{"formula": "the gas-phase ion-pair formation e⁻ + As(NMe2) → As⁻ + NMe2⁺ + e⁻", "xc": "CCSD(T)//ωB97X-D3(BJ)", "remark": "not checked against measurements; a ground state's spin is unsure; the ion is taken intact, though it has a lower isomer", "thermochemical threshold Eth(0 K) [eV]": 10.33}